Simulation summary

| compound | case | method | remark | result |
|---|---|---|---|---|
| low-density amorphous structure of InGaZnO4 at 4.75 grams per cubic centimetre | O atom (bonded to 2 In and 1 Ga; 3.12 Å from the defect) at an O vacancy (charge 0; the missing O was bonded to 1 In, 1 Ga and 1 Zn; nearest metals In at 1.7 Å, Ga at 1.7 Å, Zn at 2.4 Å, Ga at 3.0 Å and Zn at 3.7 Å) | LAK on r2SCAN geometries | such values missed their lab check; a learned potential made the glass; the sign means little, as η is near 1 | oxygen-17 quadrupolar coupling C_Q -4.56 MHz |
| β-Ga2O3 | interstitial H atom, charge state +1, free-carrier scattering neglected, defect concentration 1×10²⁰ cm⁻³, lattice parameters b < c < a | r2SCAN + T-matrix and Boltzmann transport | this method missed its lab check on dopants that give free carriers; the defect's scattering is probably a little low | lattice contribution to the thermal conductivity parallel to a at 300 K 13.6 W/(m K); b-axis lattice thermal conductivity κ_lat at 300 K 21.6 W/(m K); lattice thermal conductivity κL along c* at 300 K 17.4 W/(m K) |
| amorphous SiBCN with 8% H (modelled as Si28B24N54C8H10) | reaction Si-C + H2 → Si-H + H-C of one molecule with one Si-C bond, at one 1.77 Å bond picked for a low transition state and for a low product, with the attacked Si bonded to 2 N and 1 C, and the leaving C to 1 B and 2 Si at angles of 110° and 117° to the bond, with the molecule beside it, before it reacts | r2SCAN+rVV10 | the glass is a bond-switching model | Bader charge on the attacked Si atom 2.78 e; Bader charge on the leaving C atom -2.62 e; atoms-in-molecules (AIM) net charge of the molecule's attacking hydrogen -0.02 e; net atomic charge of the transferred H from Bader analysis 0.00 e |
| N_O in amorphous In-Ga-Zn-O (In:Ga:Zn = 1:4:1) | - | HSE06 | a learned potential made the glass; not checked against measurements, and a related check on crystals missed | intersite standard deviation of the energy change on filling the oxygen vacancy (per ½N2 consumed, vacant site charge 0, filled site charge -1, εF at the CBM) 0.54 eV; intersite standard deviation of the energy change on filling the oxygen vacancy (per ½N2 consumed, vacant site charge +2, filled site charge -1, εF at the CBM) 0.74 eV |
| BBr3 adsorbate on Mo(110) | - | rev-vdW-DF2 | this method missed its lab check; some starts fell apart, so it may be short-lived | binding energy to the surface (negative if bound) -0.85 eV; ΔEf (vs. HBr(g), BH3(g), H2(g)) -2.94 eV |
| [Zr(C2H6O7P2)(H2O)6]²⁺ dissolved in water | square antiprismatic, singlet, ligand bound by 2 phosphoryl O, protonated at alcohol O and phosphoryl O ×2; ligand, in any protonation state: 1-hydroxyethane-1,1-diphosphonate | ωB97M-V/SMD//B3LYP-D4 with no outer waters | - | lowest Wiberg bond order from Zr to the ligand's phosphoryl O 0.59; highest Wiberg bond order from Zr to the ligand's phosphoryl O 0.65; minimum Zr–water Wiberg bond order 0.35; max Wiberg BO for Zr–aqua bonds 0.39 |
| Ge solute atom at the [0001]-tilt Σ7 (21-30) symmetric GB in hexagonal close-packed Ru | area per solute atom of 0.61 nm² | GGA-PBEsol | only its sign in r2SCAN was checked against measurements; the host has moments that may be an artifact | Rice-Wang change in work of separation per solute atom, solute at its most stable site on either fracture surface (negative if embrittling) -1.29 eV |
| aqueous ligand substitution [AsO2(OH)2]⁻ + H4SiO4 → [AsO2(H3SiO4)(OH)]⁻ + H2O | ligand, in any protonation state: silicate | PBE0-D3(BJ)/SMD//B3LYP-D4 with no outer waters | not checked against measurements, and ωB97M-V/SMD's mean absolute error on binding constants is 8.1 log units | decimal logarithm of the equilibrium constant K at 25 °C -0.1 |
| sapphire (Al2O3) | C–Ca complex (C_Al–Ca_Al), q = 0, point group C1 | r²SCAN | - | average distance between the defect C atom and 2 neighboring O atoms 1.268 Å; net spin magnetic moment 0 Bohr magnetons |
| dissociation of adsorbed H2 into 2 adsorbed H atoms on Ir(111) at a F precoverage of 13.6 nm⁻² | 1.03 nm² of surface per periodic cell | r2SCAN+rVV10//rev-vdW-DF2 | not checked against measurements | reaction energy E_rxn, non-interacting separate adsorbates 0.00 eV |
| Gd,Ga-codoped m-ZrO2 (P21/c), 6.25% Gd and 6.25% Ga per cation site, compensating V_O on 3.12% of O sites | σ = 0, single SQS configuration, Zr28Gd2Ga2O62 | r2SCAN+rVV10 | not checked against measurements | B_VRH 169 GPa; Hill-averaged shear modulus 78 GPa |
| the gas-phase reaction ZnEt2(NMe3) → ZnEt2 + NMe3 | - | a collision-limit estimate on ωB97M-V//PBE0-D3(BJ) | not checked against measurements; at the collision or kT/h limit | maximum possible log10 k∞ at 200 °C, k∞ in s⁻¹ 13.0 |